Calculated properties

r2SCAN run on Ba(BrO3)2 (C2/c) finished: Ba RMS displacement per axis at 298 K = 0.109 Å, Br RMS displacement per axis at 298 K = 0.117 Å, O RMS displacement per axis at 298 K = 0.145 Å
r2SCAN and r2SCAN+rVV10 run on TlSmS2 (#166) finished: total (electronic + ionic) dielectric constant = 21.9
PBEsol+SOC run on WRu3 (#194) finished: unscreened plasma frequency = 5.4 eV, vF,rms = 0.38 ×10⁶ m/s, ħω_ln = 19 meV, Allen–Dynes root-mean-square phonon frequency ω2 = 21 meV, Eliashberg function moment 2∫ω α²F(ω) dω = 310 meV², phonon energy at 50% of the integrated e-ph coupling strength λ = 20 meV
HSE06 run on MgTi2O2(PO4)2 (#14) finished: clamped-ion dielectric permittivity ε(∞) = 3.35, index of refraction (n) = 1.83, linear birefringence = 0.147, R (below Eg) = 0.086, high-frequency polarizability α∞ = 18.2 Å³ per formula unit
r2SCAN+rVV10 run on Cs2Sn2O3 (Pnma), at 300 K finished: κ_lat (a axis) = 0.36 W/m-K, lattice thermal conductivity along the b axis = 2.0 W/m-K, κ_lat (c axis) = 0.99 W/m-K
r2SCAN+rVV10 run on ordered Mg0.5Cd0.5Se0.5S0.5 (#156) finished: E_form = -1.15 eV per atom
r2SCAN+rVV10 run on ordered Mg0.5Zn0.5Se (#122) (remark: without LO-TO splitting) finished: highest Γ-point phonon frequency = 300 cm^-1
r2SCAN+SOC run on AgCuGa2O4 (P-6m2) (remark: The undoped crystal's own electrons and holes change the coefficient by 10 μV/K or more up to 10¹⁹ per cm³ at 600 K and up to 10²⁰ at 900 K, and the second set's often at heavier doping and lower temperature too. Those values, of which some even have their sign reversed, hang on the gap, and on giving electrons and holes the same relaxation time. r2SCAN usually makes a gap too narrow. HSE06 gives these bands a gap of 1.64 eV) finished: undoped a-axis Seebeck coefficient at 600 K = -186 μV/K, undoped a-axis Seebeck coefficient at 900 K = -99 μV/K, undoped c-axis Seebeck coefficient at 600 K = -526 μV/K, undoped c-axis Seebeck coefficient at 900 K = -368 μV/K
r2SCAN+U run on V2MoF8 (#12), temperature: 300 K finished: κ_lat (a axis) = 5.3 W/m-K, lattice thermal conductivity along the b axis = 6.9 W/m-K, κ_lat (c axis) = 4.8 W/m-K
r2SCAN+SOC run on SrAl2Ge2O8 (#147), free holes (remark: The holes are so heavy that they may hop rather than move in bands, which the calculation assumes) finished: Seebeck coefficient S at T = 300 K and doping concentration 1e+18 cm⁻³ = 765 μV/K, Seebeck coefficient S at T = 300 K and doping concentration 1e+19 cm⁻³ = 567 μV/K, Seebeck coefficient S at T = 300 K and doping concentration 1e+20 cm⁻³ = 368 μV/K, Seebeck coefficient S at T = 300 K and doping concentration 1e+21 cm⁻³ = 166 μV/K
r2SCAN run on BaScS2F (#123) finished: Ba RMS displacement per axis at 298 K = 0.110 Å, Sc RMS displacement per axis at 298 K = 0.076 Å, S RMS displacement per axis at 298 K = 0.096 Å, F RMS displacement per axis at 298 K = 0.128 Å
r2SCAN run on CrAsSe (P213), at 300 K finished: ω at 50% κph accumulation (100 nm grains) = 85 cm^-1, ω at 90% κph accumulation (100 nm grains) = 151 cm^-1
r2SCAN+U run on MgTi2O4 (#88) (remark: without LO-TO splitting) finished: highest Γ-point phonon frequency = 633 cm^-1
r2SCAN run on ScAl2CON (#166) finished: frequency ω of the strongest infrared-active mode = 633 cm^-1, intensity of the strongest IR band = 2827 km/mol, sum of IR intensities = 8824 km/mol, highest polar LO phonon frequency = 833 cm^-1
r2SCAN run on half-Heusler HfRhSb (F-43m) finished: NLO coefficient d_powder = 69.6 pm/V, max. d_SHG (all polarizations parallel) = 95.1 pm/V, index of refraction (n) = 3.817, Miller δ = 0.028 pm/V
r2SCAN+rVV10 and r2SCAN run on ordered CdTe0.75Se0.25 (#215) (remark: signs depend on the cell's orientation) finished: piezoelectric tensor component e14 = -0.11 C/m²